Crystal  Space group  Functional  Result
calcium mercury zinc oxide (Ca₂HgZn₃O₆)  P3m1, no. 156  DFT-HSE06  E_form -1.66 eV atom⁻¹
LuYRu2Si2  P4mm  DFT-r2SCAN  bulk resistivity at room temperature 43.6 μΩ-cm